{"formula": "triclinic C6H14Cl2FeNO5", "sg": "P-1", "xc": "r2SCAN+rVV10", "⟨μ_spin(Fe)⟩ including induced moments [μ_B]": 5}
{"formula": "barite-type europium(II) sulfate", "xc": "r2SCAN+U", "⟨μ_spin(Eu)⟩ including induced moments [μ_B]": 6.99}
{"formula": "TaZn3", "sg": "Pm-3m", "xc": "r²SCAN", "CIELAB lightness L*": 68, "CIELAB red-green coordinate a*": 2, "b* value": -6, "CIELAB chroma": 6}
{"formula": "Sr2US4", "sg": "Pbam", "xc": "r2SCAN+rVV10", "ΔE_f [eV/atom]": -2.21}
{"formula": "3R-zirconium dichloride", "xc": "r2SCAN+rVV10", "elastic shear modulus [GPa]": 25.4, "E [GPa]": 62.8, "Poisson's ratio σ": 0.24, "calculated density [g/cm3]": 4.19, "bulk modulus B [GPa]": 32.1, "universal elastic anisotropy index": 5.7}
{"formula": "Ca2Ni2Si", "sg": "Immm", "xc": "r²SCAN", "real part of the dielectric function at 633 nm": -2.9, "dielectric loss factor ε″ at 633 nm wavelength": 13}
{"formula": "triclinic MnTi5(PO4)6", "sg": "P1", "xc": "HSE06", "magnitude of the largest Mn magnetic moment within atomic spheres [μ_B]": 4.14, "magnitude of the largest Ti magnetic moment within atomic spheres [μ_B]": 1.26}
{"formula": "Y2Mg15Zn2", "sg": "R-3m", "xc": "r²SCAN", "Y 4d contribution to N(E_F) in states per eV per Y atom": 1.22, "Zn 3d contribution to N(E_F) in states per eV per Zn atom": 0.003}
{"formula": "hexagonal LaPdPtAl", "sg": "P-6m2", "xc": "r²SCAN", "plasma frequency ω_p [eV]": 4.42, "square root of the mean-square Fermi velocity [×10⁵ m/s]": 5.64, "product of resistivity and mean free path [×10⁻¹⁶ Ω m²]": 15.5, "minimum plasma frequency [eV]": 3.63, "ħω_p (max) [eV]": 4.76, "ρλ product along the best axis [×10⁻¹⁶ Ω m²]": 13.7}
{"formula": "Ba2CaMnFe2F14", "sg": "C2/c", "xc": "r2SCAN+U", "volume per atom [Å3/atom]": 13.8}
{"formula": "tetragonal Cu2FeInTe4", "sg": "I-4", "xc": "r2SCAN+rVV10", "energy above the convex hull [meV atom⁻¹]": 56, "E_coh [eV/atom]": 3.41, "calculated density [g/cm3]": 6.02, "formation energy per atom including spin-orbit coupling [eV/atom]": -0.170}
{"formula": "tetragonal CaCu2Zn4", "sg": "I4/mmm", "xc": "r²SCAN", "bulk modulus [GPa]": 88}
{"formula": "monoclinic CH6N2OS", "sg": "P21/c", "xc": "r2SCAN+rVV10 shifted to the HSE06 gap", "n (E ∥ b, λ = 589 nm)": 1.69, "RI at 589 nm (4° from the c axis)": 1.79, "refractive index at 589 nm nearly normal to the bc plane": 1.85}
{"formula": "orthorhombic AuZnAl", "sg": "Fddd", "xc": "r²SCAN", "Au 5d orbital occupancy per atom": 9.6, "occupied Au 5d band center relative to the Fermi level [eV]": -5.77, "Zn 3d orbital occupancy per atom": 10, "occupied Zn 3d band center relative to the Fermi level [eV]": -7.45, "Al 3p orbital occupancy per atom": 2.5, "occupied Al 3p band center relative to the Fermi level [eV]": -3.69}
{"formula": "TiFe2Pt3", "sg": "Pmmm", "xc": "r²SCAN", "interband ε_2 at 3 eV": 18, "interband ε_2 at 5 eV": 8.7}
{"formula": "tetragonal Y5Ag4Zn", "sg": "P4/mmm", "xc": "r²SCAN", "NN Y–Zn separation [angstrom]": 3.10, "NN Y–Ag separation [angstrom]": 3.13}
{"formula": "monoclinic C3H2AgN3O3", "sg": "P21/c", "xc": "r2SCAN+rVV10 shifted to the HSE06 gap", "photon energy hν at the 1 per micron onset of direct absorption [eV]": 3.90, "computed E_onset − E_g [eV]": 0.40, "photon energy hν at the 10 per micron onset of direct absorption [eV]": 4.05, "direct absorption coefficient at 589 nm [per μm]": 0.00, "ideal solar cell efficiency for a 0.5 μm thick absorber with direct absorption only [%]": 0.1}
{"formula": "monoclinic Ba3Sb4Se9", "sg": "P21/c", "xc": "r2SCAN+rVV10", "hole effective mass along the a axis [m₀]": 2.0, "effective mass of holes in the b direction [m₀]": 3.8, "m_h* (⊥ ab plane) [m₀]": 15}
{"formula": "monoclinic gadolinium pyrogermanate", "sg": "C2/m", "xc": "r²SCAN", "energy separation to the next valence band of the same spin [eV]": 0.13}
{"formula": "orthorhombic V2RuPt", "sg": "Cmmm", "xc": "r²SCAN", "N(E_F) with SOC [per eV per atom]": 0.58, "cohesive energy including spin-orbit coupling [eV/atom]": 5.59}
{"formula": "Co4N", "sg": "Pm-3m", "xc": "r2SCAN+SOC", "spin part of the magnetisation [T]": 1.56}
{"formula": "triclinic K10Be4O9", "sg": "P-1", "xc": "HSE06", "computed band gap [eV]": 4.06}
{"formula": "tetragonal SrNiAs", "sg": "I41md", "xc": "r²SCAN", "CIELAB lightness L*": 73, "CIELAB red-green coordinate a*": 2, "b* value": 14, "CIELAB chroma": 14}
{"formula": "orthorhombic MoNi2Rh", "sg": "Pmmn", "xc": "r²SCAN", "plasma frequency ω_p [eV]": 3.60, "square root of the mean-square Fermi velocity [×10⁵ m/s]": 2.60, "product of resistivity and mean free path [×10⁻¹⁶ Ω m²]": 11.5, "minimum plasma frequency [eV]": 2.78, "ħω_p (max) [eV]": 4.46, "ρλ product along the best axis [×10⁻¹⁶ Ω m²]": 8.02}
{"formula": "monoclinic RbEu(SeO4)2", "sg": "C2/m", "xc": "r²SCAN", "ratio of bulk to shear moduli (K/G)": 1.62, "v_l [km s⁻¹]": 2.91, "transverse elastic wave velocity v_t [km s⁻¹]": 1.69, "average speed of sound [km s⁻¹]": 1.88, "Debye characteristic temperature [K]": 211, "theoretical minimum κ_L [W/m·K]": 0.50}
{"formula": "half-Heusler TiRhSb", "sg": "F-43m", "xc": "r²SCAN", "Ti 3d orbital occupancy per atom": 2.8, "band center ε_3d − E_VBM of occupied Ti states [eV]": -1.72, "Rh 4d orbital occupancy per atom": 8.4, "band center ε_4d − E_VBM of occupied Rh states [eV]": -2.98, "Sb 5s orbital occupancy per atom": 1.5, "band center ε_5s − E_VBM of occupied Sb states [eV]": -10.05}
{"formula": "BaB2Se4", "sg": "Cccm", "xc": "r2SCAN+rVV10 shifted to the HSE06 gap", "computed E_onset − E_g [eV]": 1.11, "photon energy hν at the 10 per micron onset of direct absorption [eV]": 3.94, "direct absorption coefficient at 589 nm [per μm]": 0.00, "ideal solar cell efficiency for a 0.5 μm thick absorber with direct absorption only [%]": 0.8}
{"formula": "tetragonal NiAu4Zn5", "sg": "P4/mmm", "xc": "r²SCAN", "elastic stiffness constant C11 [GPa]": 149, "elastic stiffness constant C12 [GPa]": 140, "elastic stiffness constant C13 [GPa]": 135, "elastic stiffness constant C33 [GPa]": 152, "elastic stiffness constant C44 [GPa]": 57.5, "elastic stiffness constant C66 [GPa]": 61.2}
{"formula": "tetragonal BaIn6Sn", "sg": "P4/mmm", "xc": "r²SCAN", "elastic shear modulus [GPa]": 12.6, "E [GPa]": 34.1, "Poisson's ratio σ": 0.36, "calculated density [g/cm3]": 6.48, "bulk modulus B [GPa]": 40.1, "universal elastic anisotropy index": 3.0}
{"formula": "Li2Tl2NpTe4", "sg": "C2/m", "xc": "r2SCAN+rVV10", "energy separation to the next valence band of the same spin [eV]": 0.04}
{"formula": "cubic ZrPdZnAl", "sg": "F-43m", "xc": "r²SCAN", "interband ε_2 at 3 eV": 12, "interband ε_2 at 5 eV": 14}
{"formula": "monoclinic CsAsP2Se7", "sg": "C2", "xc": "r2SCAN+rVV10", "effective mass of electrons at an angle of 10° to [101] [m₀]": 0.27, "electron effective mass m_e* along the b direction [m₀]": 0.54, "electron effective mass at 21° from the c axis [m₀]": 1.5}